formula  method  remark  diffusion activation energy Q, including any defect formation [eV]
Zr diffusion in bulk Ir  RPBE  the same calculation in r2SCAN missed its lab check  3.85